DFT results

compound, case, functional, result
gas-phase ligand exchange In(CH3)3 + Si(CH3)3(N(CH3)2) → In(N(CH3)2)(CH3)2 + Si(CH3)4, -, ωB97X-D3(BJ), first reactant's reacting In–C bond length 2.15 Å; Mayer bond order (MBO) of the reactive In–C bond in the first reactant 1.03; net charge on the In atom in reactant 1 by Hirshfeld partitioning 0.60 e; d(Si–N) of the reacting bond in the second reactant 1.74 Å; Si–N Mayer bond order in the second reactant (reacting bond) 1.07; Si Hirshfeld charge (reactant 2) 0.41 e
intermediate of the gas-phase ligand exchange In(CH3)3 + Al(N(CH3)2)3 → In(N(CH3)2)(CH3)2 + Al(N(CH3)2)2(CH3), "singlet, with both the old and the new bonds", ωB97X-D3(BJ), indium–carbon distance for the bond that the reaction cleaves 2.45 Å; Mayer bond order (MBO) of the In–C bond cleaved during the reaction 0.36; aluminum–nitrogen distance for the bond that the reaction cleaves 1.94 Å; Mayer bond order (MBO) of the Al–N bond cleaved during the reaction 0.70; In–N distance (bond formed in the reaction) 2.20 Å; Mayer bond order of the In–N bond formed in the reaction 0.40
insertion reaction In(CH3)3 + SiHCl → In(SiHClCH3)(CH3)2 in the gas phase, -, ωB97X-D3(BJ), "interatomic distance of the former In–C bond in the product 3.78 Å; MBO(In···C) for the cleaved bond in the product 0.00; product In-Si bond length (bond formed by the reaction) 2.55 Å; In-Si Mayer BO (bond formed, product) 0.86; product Si-C bond length (bond formed by the reaction) 1.87 Å; Si-C Mayer BO (bond formed, product) 1.13"